First-principles data

Crystal & Space group & experimental value & Theory & Remark & Formation energy from the elements [eV atom⁻¹] \\
\hline
SnGe4Pb & P21 & - & r²SCAN & - & 0.12 \\
monoclinic YGa$_{2}$Al$_{3}$N$_{6}$ & #8 & - & DFT-LDA & doubtful: it includes the strain energy of another functional's geometry & -1.29 \\
F$_6$Na$_2$Th & P-62m & - & DFT-LDA & - & -3.79 \\
trigonal MnNbAs$_{2}$ & #164 & - & GGA-PBE & - & -0.43 \\
hexagonal B$_{2}$NP & #187 & - & r²SCAN+rVV10 & - & 0.07 \\
ScMo2Cr & P2/m & - & SevenNet-0 (machine-learned potential) & - & 0.09 \\
1T-CoTe$_{2}$ & - & CoTe2 (Pnnm): formation enthalpy = -19.5 kcal/mol (measured at 603-723 K, corrected to 298 K with estimated heat capacity change, emf cell) & SevenNet-l3i5 (machine-learned potential) & doubtful: it includes the strain energy of another functional's geometry & -0.24 \\
monoclinic CaScBiTe$_{2}$Se$_{2}$ & #10 & - & GGA-PBEsol & - & -1.10 \\
orthorhombic K$_{6}$Cl$_{5}$I & #65 & - & GGA-PBEsol & - & -1.92 \\
monoclinic In$_{2}$Ga$_{5}$N$_{2}$Sb$_{5}$ & #8 & - & PET-OMAD-S (machine-learned potential) & doubtful: it relaxed to a cell whose proportions differ from the given one's by over 8% & -0.02 \\
CoNi2Ru & P3m1 & - & r²SCAN & doubtful: it includes the strain energy of another functional's geometry & 0.14 \\
rhombohedral TaCr$_{4}$C$_{5}$ & #166 & - & MS2 & doubtful: it includes the strain energy of another functional's geometry & 0.23 \\
Hf9Re4Co & P63/mmc & - & GGA-PBE & - & -0.35 \\
TiSiC2 & R3m & - & RPBE & doubtful: it includes the strain energy of another functional's geometry & -0.13 \\
wurtzite AlSb & #186 & AlSb (F-43m): formation enthalpy = -50.2 kJ/mol & TPSS & - & -0.13 \\
Hf2SSeTe2 & P3m1 & - & MS2 & doubtful: it includes the strain energy of another functional's geometry & -1.16 \\